Computed values

Calculations on CdIn4As4Se (No. 8) (carriers: holes) with HSE06 with spin-orbit coupling where it matters, averaged at 300 K, over all directions yield a HSE06 mean hole effective mass mh* of 0.54 m0. With PET-MAD, on structures that it relaxed and DFT didn't, we obtain for the (131) surface of TiMnB3 (Cmcm) (remark: on (131), with the saddle 0.56 eV below the gas) a dissociative adsorption barrier of gas-phase H2O (MLIP, on MLIP-relaxed structures) of 0.00 eV. Calculations on NaNb6Se8 (sodium niobium selenide) (No. 147) (metal: Na, role: anode) with DFT-r2SCAN yield an average potential for sodium uptake down to 0.05 V of 0.97 V, a specific capacity for sodium down to 0.05 V of 332 mAh/g and a volume change on Na uptake down to 0.05 V of 137 %. Calculations on Cd2Zn2TeSe3 (No. 5) with HSEsol yield a net magnetization of 0.00 μB/atom.